Calculations on CdFe2I2Br6 (#147) with r2SCAN + SOC yield an orbital moments (spins along c, Fe) of 0.005 μB, an orbital moments (spins along c, I) of 0.062 μB, an orbital moments (spins along c, Br) of 0.011 μB, an orbital moments (spins along a, I) of 0.051 μB and an orbital moments (spins along a, Br) of 0.009 μB.